r2SCAN gives S_Ir at the Σ5 (310)[001] STGB of CsCl-type IrAl (one solute atom per 0.85 nm²) (remark: not checked against measurements; the solute relaxes over 1 Å off that site) a segregation energy from a substitutional site in bulk IrAl (negative if bound) (most stable site) of -2.12 eV.